According to B2GP-PLYP-D3(BJ)//ωB97X-D3(BJ), the gas-phase dissociative ionization e⁻ + CaMe → Ca⁺ + CH3 + 2 e⁻ (remark: not checked against measurements) has a minimum energy thermochemically required for the reaction at 0 K of 7.39 eV.
At the ωB97M-V//ωB97X-D3(BJ) level, gaseous Ir(allyl)⁻ (anion of: (allyl)iridium) shows a ground-state spin multiplicity (2S + 1) of 2.
At the r2SCAN + SOC + Boltzmann transport with a constant relaxation time level, MgPtSr [Pnma, #62] (geometry optimized at the r²SCAN level, axis convention b < a < c) (remark: the same calculation in r2SCAN missed its lab check on Hall coefficients for a constant mean free path; the mean Hall coefficient's sign depends on the scattering that is assumed) shows an ordinary low-field Hall coefficient R_H for B ∥ a at 295 K (negative for electrons) of -0.188 ×10⁻¹⁰ m³/C, an ordinary Hall coefficient for B ∥ b and ω_cτ ≪ 1 at 295 K (R_H < 0 for electrons) of 7.57 ×10⁻¹⁰ m³/C, an ordinary Hall coefficient R_0 in the low-field limit (T = 295 K, H ∥ c, negative for electrons) of 2.07 ×10⁻¹⁰ m³/C and an ordinary ⟨R_H⟩ (295 K, B → 0, orientation average) of 3.15 ×10⁻¹⁰ m³/C.
At the DD-PBE0 level, an O2_i molecule in a-In-Ga-Zn-O at an In:Ga:Zn atomic ratio of 2:1:3 (remark: a learned potential made the glass; not checked against measurements, and a related check on crystals missed) shows a SD of ε(0/-2) over sites next to voids of 0.27 eV, a SD of ε(0/-1) over sites next to voids of 0.33 eV and a SD of ε(-1/-2) over sites next to voids of 0.38 eV.
According to optB88-vdW//r2SCAN+rVV10, the reaction Hf(NO3)4 → Hf(NO3)3* + NO3* on amorphous Al2O3 with 7.2 OH per nm² (1.11 nm² cell) (remark: r2SCAN+rVV10 missed its lab check on barriers; a lower path may exist; one patch of a glass that a learned potential made; other bonds change too; the slab has a lower form) has a transition-state energy relative to the separated reactants of -0.55 eV.
According to r2SCAN-D4//ωB97X-D3(BJ), the gas-phase ion-pair formation e⁻ + AlMeCl2 → AlMeCl⁺ + Cl⁻ + e⁻ (remark: not checked against measurements) has a minimum energy thermochemically required for the reaction at 0 K of 8.52 eV.
According to transition-state theory on optB88-vdW//r2SCAN+rVV10, the reaction Ru(EtCp)2 → C14H17Ru* + H* (by C-H scission; Ru(EtCp)2 = bis(ethylcyclopentadienyl)ruthenium) at a full inhibitor layer of trimethoxy(propyl)silane (bound by Si(nPr)(OMe)3 → SiC5H13O2* + CH2O* + ½ H2; 2.0 per nm²), less one molecule per cell, on Mo (110), bare (1.54 nm² supercell, gas pressure 10 Pa) (remark: not checked against measurements; with estimated vibrations) has a log10 of the site-normalized net reaction rate in s⁻¹ at 150 °C, with competing channels neglected of 4.2, a log10 of the site-normalized net reaction rate in s⁻¹ at 250 °C, with competing channels neglected of 4.1 and a log10 of the site-normalized net reaction rate in s⁻¹ at 350 °C, with competing channels neglected of 4.1.
At the r2SCAN+rVV10 level, the etch step CF3I(g) → CF3 (on 2 Mg and 1 O) + I (on 2 Mg) (CF3I breaking its C-I bond) on bare MgO(100) (1.41 nm² cell) (remark: not checked against measurements) shows a pre-reaction adsorption energy (negative = favorable) of -0.45 eV and a reaction energy from separated reactants to product of -1.66 eV.
At the r2SCAN+rVV10 level, the reaction O-H* + O-HfBr3* → (O)2HfBr2* + HBr (later ligand exchange; following O-H* + HfBr4 → O-HfBr3* + HBr; the grafted Hf is bonded to two O and one OH of the surface) on hydroxylated monoclinic HfO2(-111) with 2.3 terminal and 2.3 bridging OH/nm² (periodic surface cell, 1.31 nm²) (remark: other bonds change too) shows a zero-point vibrational contribution to the energy of reaction to the separated products of -0.12 eV.
According to r2SCAN+rVV10, the reaction Hf(NMe2)4 → C8H23HfN4* + H* (by C-H scission; Hf(NMe2)4 = tetrakis(dimethylamido)hafnium) at a full inhibitor layer of acetylacetone (enol) (bound by Hacac → C5H7O2* + ½ H2; 2.7 per nm²), less one molecule per cell, on Co (0001), bare (simulation cell cross-section 1.47 nm²) (remark: not checked against measurements) has a transition-state energy relative to the separated reactants of -0.20 eV, a transition-state energy relative to the adsorbed state of 0.53 eV and an adsorbed-product state energy with respect to the isolated reactants of -0.88 eV.
According to transition-state theory on rev-vdW-DF2//r2SCAN+rVV10, the reaction HfCl4 → HfCl3* + Cl* at a full inhibitor layer of acetylacetone (enol) (bound by Hacac → C5H7O2* + ½ H2; 2.7 per nm²), less one molecule per cell, on W (110), bare (1.48 nm² supercell, gas pressure 10 Pa) (remark: not checked against measurements; the product can fall back, so it assumes a further step that takes 1 s; with estimated vibrations) has a log10 of the site-normalized net reaction rate in s⁻¹ at 150 °C, with competing channels neglected of -0.5, a log10 of the site-normalized net reaction rate in s⁻¹ at 250 °C, with competing channels neglected of -0.3 and a log10 of the site-normalized net reaction rate in s⁻¹ at 350 °C, with competing channels neglected of -0.2.
At the PBE0-D3(BJ)//ωB97X-D3(BJ) level, the gas-phase dissociative ionization e⁻ + ZrCpMe2 → ZrCpMe⁺ + CH3 + 2 e⁻ (remark: not checked against measurements) shows a minimum energy thermochemically required for the reaction at 0 K of 8.63 eV.
At the HSE06 on r2SCAN geometries level, CeO2 [Fm-3m] (fluorite-type structure, in shear on (001) along [110], other stresses relaxed) (remark: the same calculation in r2SCAN missed its lab check; in r2SCAN an instability sets in before the peak) shows a theoretical strength in shear τ_th (estimated at the strain of the r²SCAN stress peak) of 10.3 GPa.
At the PBEsol level, magnesium-doped wurtzite ZnO (50% of cation sites) ((0001) film, -3% biaxial strain, one Zn24Mg24O48 SQS, lowest-barrier unconstrained switching path found, 48 f.u.) (remark: not checked against measurements) shows a polarization reversal barrier of 60.1 meV per formula unit.
According to r2SCAN+rVV10, SiH2(NEt2)2 adsorbed on TiN(111), with a full layer of O in the places of the next N (molecularly adsorbed at 0.68 per nm²) (remark: an idealized termination; at best metastable, as a reacted form is lower in r2SCAN+rVV10; a bond of the surface opens) has a sum of the net atomic Bader charges over the adsorbate of 0.22 e and a work function change upon adsorption of -2.03 eV.
According to HSE06 + Boltzmann transport with a constant mean free path, In3Rh2Ti3 [P-62m, #189] (r2SCAN-optimized geometry) (remark: the same calculation in r2SCAN missed its lab check; so anisotropic that a polycrystal's value can lie far from the mean) has a Hall carrier density at 295 K from the absolute value of the average Hall coefficient of 0.746 ×10²² cm⁻³ and a Hall-effect mobility at 295 K per nm of carrier mean free path of 2.30 cm²/Vs.
According to ωB97M-V without VV10//ωB97X-D3(BJ), gaseous TeCl(NEtMe) (name: chloro(ethylmethylamido)tellurium) has a μ of 2.62 D.
According to RPBE, N migration by the interstitial mechanism in Ni [Fm-3m] (ferromagnetic, at the highest saddle for diffusion in three dimensions, N next to 4 Ni) has a shortest N-Ni interatomic distance of 1.74 Å, a distance between the N atom and the closest Ni site of the perfect lattice of 1.46 Å and a N jump distance of 1.53 Å.
At the rev-vdW-DF2 on r2SCAN+rVV10 geometries level, one Rh atom on free-standing pristine graphene, at 4% biaxial tension (remark: the same calculation in r2SCAN+rVV10 missed its lab check) shows a binding strength at the deepest site, measured from the isolated atom (positive if bound) of 2.18 eV and a penetration transition-state energy vs. free atom of 4.46 eV.
At the r2SCAN+rVV10 level, CoCp(CO)2 adsorbed on hydroxylated anatase TiO2(001), with 4.7 terminal OH per nm² (molecularly adsorbed at 0.78 per nm²) (remark: the real surface's reconstruction is left out) shows an O-H(surf)···O hydrogen bond length (shortest, H···O) of 2.09 Å, a largest C-C bond length change upon adsorption of 0.038 Å and a largest Co-C bond length change upon adsorption of 0.037 Å.
According to transition-state theory on optB88-vdW//r2SCAN+rVV10, the reaction [C4H9S]* + Ru(tmm)(CO)3 → [C4H9S]Ru(tmm)(CO)2* + CO (Ru(tmm)(CO)3 = tricarbonyl(trimethylenemethane)ruthenium) at a full inhibitor layer of butanethiol (bound by BuSH → C4H9S* + H*; 5.1 per nm²), less one molecule per cell, on bare C54-TiSi2(001) (1.57 nm² cell, gas at 10 Pa) (remark: not checked against measurements; a higher saddle may lie on the way; an unconfirmed saddle; other bonds change too; the slab has a lower form; with estimated vibrations) has a log10 of the reverse rate constant in s⁻¹ at 250 °C of 11.5.
According to HSE06, sodium replacing indium (Na_In) in indium phosphide has a FWHM at 300 K of the luminescence from electron capture by a centre of charge -1 of 0.27 eV.
According to rev-vdW-DF2, the reaction cyclo[CCHCHCHCH]* → CHCHCHCHC* on Al/Ir-terminated IrAl(110) (remark: this method missed its lab check) has an activation energy (E_a) relative to the adsorbed reactant state of 0.84 eV.
According to r2SCAN-D4//ωB97X-D3(BJ), the gas-phase dissociative electron attachment e⁻ + NbMe2 → NbMe⁻ + CH3 (remark: not checked against measurements; a ground state's spin is unsure) has a minimum energy thermochemically required for the reaction at 0 K of 2.12 eV.